formula  space group  theory  result
V13Mo3  #38  DFT (r2SCAN)  3d-projected electron count per V site in the occupied bands 3.9; centroid of the occupied V 3d PDOS (E_F = 0) -1.48 eV; 4d-projected electron count per Mo site in the occupied bands 5.5; centroid of the occupied Mo 4d PDOS (E_F = 0) -2.19 eV
Sc3Cu4Zn2  C2/m  DFT (r2SCAN)  3d-projected electron count per Sc site in the occupied bands 2.0; centroid of the occupied Sc 3d PDOS (E_F = 0) -1.86 eV; 3d-projected electron count per Cu site in the occupied bands 9.7; centroid of the occupied Cu 3d PDOS (E_F = 0) -3.45 eV; 3d-projected electron count per Zn site in the occupied bands 9.9; centroid of the occupied Zn 3d PDOS (E_F = 0) -7.36 eV
TlGd(SeO4)2  #164  DFT (r2SCAN)  4f-projected electron count per Gd site in the occupied bands 7.1; DOS-weighted average of E − E_VBM over occupied Gd 4f states -2.18 eV; 4p-projected electron count per Se site in the occupied bands 1.4; DOS-weighted average of E − E_VBM over occupied Se 4p states -5.14 eV; 2p-projected electron count per O site in the occupied bands 4.8; DOS-weighted average of E − E_VBM over occupied O 2p states -1.93 eV
TiCu2Zn4  #65  DFT (r2SCAN)  3d-projected electron count per Ti site in the occupied bands 3.1; centroid of the occupied Ti 3d PDOS (E_F = 0) -1.66 eV; 3d-projected electron count per Cu site in the occupied bands 9.7; centroid of the occupied Cu 3d PDOS (E_F = 0) -3.39 eV; 3d-projected electron count per Zn site in the occupied bands 10; centroid of the occupied Zn 3d PDOS (E_F = 0) -7.83 eV
C20H16N6O8S2  #2  r²SCAN+rVV10  2p-projected electron count per C site in the occupied bands 2.6; DOS-weighted average of E − E_VBM over occupied C 2p states -5.75 eV; 1s-projected electron count per H site in the occupied bands 0.6; DOS-weighted average of E − E_VBM over occupied H 1s states -7.36 eV; 2p-projected electron count per O site in the occupied bands 4.5; DOS-weighted average of E − E_VBM over occupied O 2p states -3.92 eV
La2CoB10  Pbam  DFT (r2SCAN)  2p-projected electron count per B site in the occupied bands 2.4; centroid of the occupied B 2p PDOS (E_F = 0) -4.80 eV
Nb6RuAl  #200  DFT (r2SCAN)  4d-projected electron count per Nb site in the occupied bands 4.2; centroid of the occupied Nb 4d PDOS (E_F = 0) -2.12 eV; 4d-projected electron count per Ru site in the occupied bands 7.2; centroid of the occupied Ru 4d PDOS (E_F = 0) -2.70 eV; 3p-projected electron count per Al site in the occupied bands 2.2; centroid of the occupied Al 3p PDOS (E_F = 0) -2.74 eV
LaAc2ThP4  #10  r²SCAN+rVV10  6d-projected electron count per Th site in the occupied bands 2.5; 5f-projected electron count per Th site in the occupied bands 0.5; centroid of the occupied Th 5f PDOS (E_F = 0) -2.06 eV; 3p-projected electron count per P site in the occupied bands 3.8; centroid of the occupied P 3p PDOS (E_F = 0) -2.47 eV
C18H33N3O5  P1  r²SCAN+rVV10  2p-projected electron count per N site in the occupied bands 3.6; DOS-weighted average of E − E_VBM over occupied N 2p states -5.45 eV
KNaFe2Cl6  C2/c  r²SCAN+U+rVV10  3p-projected electron count per K site in the occupied bands 6.0; DOS-weighted average of E − E_VBM over occupied K 3p states -12.21 eV; 3d-projected electron count per Fe site in the occupied bands 6.2; DOS-weighted average of E − E_VBM over occupied Fe 3d states -3.51 eV; 3p-projected electron count per Cl site in the occupied bands 5.7; DOS-weighted average of E − E_VBM over occupied Cl 3p states -2.45 eV
AsPO4  #62  r²SCAN+rVV10  2p-projected electron count per O site in the occupied bands 5.0; DOS-weighted average of E − E_VBM over occupied O 2p states -3.02 eV
Ag3Br2Cl3  #8  r²SCAN+rVV10  4d-projected electron count per Ag site in the occupied bands 9.7; DOS-weighted average of E − E_VBM over occupied Ag 4d states -3.04 eV; 4p-projected electron count per Br site in the occupied bands 5.4; DOS-weighted average of E − E_VBM over occupied Br 4p states -2.33 eV; 3p-projected electron count per Cl site in the occupied bands 5.5; DOS-weighted average of E − E_VBM over occupied Cl 3p states -2.83 eV